Calculated properties

According to r2SCAN+rVV10//rev-vdW-DF2, HCOOH* dissociation to HCOO* + H* on CH2CHCH2/Rh(111) with 3.0 CH2CHCH2 species/nm² (in-plane cell area 1.01 nm²) (remark: the same calculation in rev-vdW-DF2 missed its lab check on clean surfaces' barriers; any barrier to entering the layer is left out; the slab's lower magnetic state isn't used) has an energy of the transition state relative to the gas-phase reactant of -0.63 eV.
According to RPBE//rev-vdW-DF2, the reaction Ir(cod)(Cp)* → Ir(cyclo[CCH2CH2CHCHCH2CH2CH])(Cp)* + H* on Ir(211) precovered with 7.7 CO per nm² (1.82 nm² cell, cod: 1,5-cyclooctadiene) (remark: any barrier to entering the layer is left out) has an energy of the transition state relative to the gas-phase reactant of 2.22 eV.
At the r2SCAN+rVV10//rev-vdW-DF2 level, the reaction Ru(C6H6)(chd)* → Ru(cyclo[CH2CHCHCHCHCH])(C6H6)* + H* on Ru(10-15) precovered with 5.9 CO per nm² (1.69 nm² cell, chd: 1,3-cyclohexadiene) (remark: the same calculation in rev-vdW-DF2 missed its lab check on clean surfaces' barriers; any barrier to entering the layer is left out) shows an energy of the transition state relative to the gas-phase reactant of -4.05 eV.
At the optB88-vdW//rev-vdW-DF2 level, the reaction SiH4* → SiH3* + H* on Mo(321) precovered with 5.4 Si per nm² (1.11 nm² cell) (remark: the same calculation in rev-vdW-DF2 missed its lab check on clean surfaces' barriers) shows an energy of the transition state relative to the gas-phase reactant of -1.44 eV.